{"compound": "the reaction dmpd* → CH3C(CH2)CHC(CH2)CH2* + H* on Ru(10-15)", "system": "dmpd: 2,4-dimethylpentadienyl", "method": "r²SCAN+rVV10//rev-vdW-DF2", "remark": "the same calculation in rev-vdW-DF2 missed its lab check", "activation barrier relative to the adsorbed reactant [eV]": 0.78}
{"compound": "pristine (010) facet of Pnma NiSi (smallest lattice constant b)", "system": "C atom (bonded to H and 2 C, and to Si of the surface; one of 2 alike) of intact adsorbed NiCp2, coverage 0.89 per nm²", "method": "r²SCAN ΔSCF on r²SCAN+rVV10 geometries", "remark": "its lab check passed, but had no case like this; the thin slab distorts; the surface is metastable, as it has a lower form; partly dissociated, with a bond stretched by over 18%", "C 1s core-electron binding energy (CEBE) from EF on a scale anchored to one measured line [eV]": 283.93}
{"compound": "SiO₂ on (11̄00)-oriented SiC (4H polytype)", "system": "Si atom (bonded to 4 C at 1.79 to 1.94 Å; 1.8 Å from the defect's centre; 1.1 Å into the 4H-SiC from the interface) at a C dangling bond (backed by three Si) (charge -1; 1.2 Å into the 4H-SiC from the interface) in a stack", "method": "PBEsol ΔSCF on HSE06 geometries", "remark": "atoms' shifts narrowly missed their lab check; one small model of the interface; the frozen core made Si's shifts 12% too large in test molecules", "Si 2p core-level shift relative to the mean binding energy inside defect-free 4H-SiC [eV]": -0.79, "ΔE_init(Si 2p) relative to the mean binding energy inside defect-free 4H-SiC [eV]": -0.88, "final-state (FS) part of the silicon 2p photoemission line shift from the interior average of the 4H-SiC in the absence of the defect [eV]": 0.09}
{"compound": "gas-phase ion-pair dissociation e⁻ + MoOBr₄ → MoOBr₃⁺ + Br⁻ + e⁻", "method": "ωB97M-V//ωB97X-D3(BJ)", "remark": "not checked against measurements", "thermodynamic threshold (T = 0 K) [eV]": 6.38}
{"compound": "reaction Mo(Cp)* + O* → Mo(cyclo[CCHCHCHCH])* + OH* on Mo(111)", "method": "optB88-vdW//rev-vdW-DF2", "remark": "this method puts whole depositions too far uphill", "reaction energy relative to isolated adsorbed species, without coadsorbate interactions [eV]": 0.92}
{"compound": "IGZO", "space_group": "P2/m", "system": "substitutional aluminum on the gallium site paired with an oxygen interstitial (Al_Ga–Oᵢ), Ga and Zn ordered in rows, charge +2, C1 symmetry, local vibrational mode: the 5th highest of 5, mostly of atoms other than the defect's O and Al", "method": "DFT-r2SCAN", "remark": "may lie within the host's longitudinal optical band", "mode KE fraction on one nearby O": 0.38, "fraction of the mode's kinetic energy on an O atom 1.77 Å from the defect's Al (larger fraction of 2 such atoms)": 0.18, "mode kinetic energy fraction on O at 1.77 Å from the defect Al atom (lower value of 2 such neighbors)": 0.17, "mode kinetic energy fraction on the defect Al": 0.03, "mode kinetic energy fraction on the defect O": 0.03}
{"compound": "Si(100)-(2×1), with one NH2 and one H on each dimer, and every NH2 on the same side of the row", "system": "band of the antisymmetric N-H stretch of NH2 bonded to Hf and Si (one mode per cell) at the reacting site after the step N-H* + HfCl4 → N-HfCl3* + HCl, 1.2 nm² cell", "method": "DFT-PBEsol", "remark": "the product may have lower forms", "vibrational frequency in the harmonic approximation [cm-1]": 3400}
{"compound": "Si2N2O", "space_group": "Cmc21", "system": "O on N's site next to a vacancy of N, in its lowest form at each charge", "method": "DFT-HSE06", "remark": "not checked against measurements", "relaxation volume in charge state -2 with the Fermi level at the valence band maximum [Å3]": 7.0, "relaxation volume ΔV_rel of the -2 charge state, Fermi energy at the conduction band edge [Å3]": -11.6, "strain derivative of the defect formation energy, dE_f/dε, for biaxial tension in the (001) plane, q = -2, EF at the VBM [meV/%]": -105, "strain derivative of the defect formation energy under uniaxial tension along [100], charge state -2, Fermi level at the VBM [meV/%]": -26}